{"compound": "diantimony tritelluride", "system": "primary Sb recoil, tetradymite structure, bonded to 6 Te, 140-atom cell at 0 K, at r2SCAN+rVV10's lattice, kicked along [-0.07 1 -0.93 -0.04], 44° from pointing at a bonded neighbour, on a line that passes 2.0 Å from the Sb atom 3.8 Å ahead, one trajectory after a recoil of 9.95 eV", "method": "r2SCAN molecular dynamics", "number of atoms left out of place (interstitial, shifted or on another element's site)": 2, "number of atoms that took a like atom's site": 0.00, "final distance of the struck atom from its site [Å]": 1.9}